Si(100)-(2×1), with one H on each dimer atom, reaction Si-H* + Mo(NtBu)2(NMe2)2 → Si-Mo(NtBu)2(NMe2)* + HNMe2 (ligand exchange on a hydrogen-ended surface), 1.18 nm² cell
functional: r2SCAN+rVV10
remark: not checked against measurements
adsorption energy prior to reaction, negative for binding: -0.74 eV
reaction energy after desorption of the gaseous product, relative to the separated reactants: -0.46 eV

reduced-density amorphous InGaZnO4 (ρ = 5.24 g cm⁻³), O atom (bonded to 1 In and 3 Ga; to 3 Ga without the defect; 2.66 Å from the defect) at interstitial H (charge -1; as H on metal; nearest metals Ga at 1.5 Å, Zn at 2.7 Å, Ga at 2.8 Å, Ga at 3.0 Å and In at 3.0 Å)
functional: HSE06 on r2SCAN geometries
remark: such values missed their lab check; a learned potential made the glass; usually not the lowest form at this charge
¹⁷O QCC (C_Q): 2.86 MHz

amorphous Al2O3 with 7.2 OH per nm², reaction SiPh(OMe)3 → SiPh(OMe)2* + OMe* (SiPh(OMe)3 = trimethoxy(phenyl)silane), 2.22 nm² cell
functional: HSE06-D3(BJ)//r2SCAN+rVV10
remark: r2SCAN+rVV10 missed its lab check on barriers; one patch of a glass that a learned potential made; the slab has a lower form
barrier height measured from the adsorbed state: 1.16 eV
ETS relative to the separated reactants: -0.54 eV

polar orthorhombic (Pca21) Hf0.5Zr0.5O2 with Sc on 6.25% of the cation sites and compensating vacancies on 1.56% of the O sites, (001) film, εxx = εyy = 0%, single SQS cell (Hf15Zr15Sc2O63), lowest unconstrained switching pathway found, 32 f.u. switched
functional: HSE06 on r2SCAN+rVV10 geometries
remark: not checked against measurements; the path passes a structure below both polar states
transition-state energy for polarization switching, relative to the initial polar state: 34.3 meV per formula unit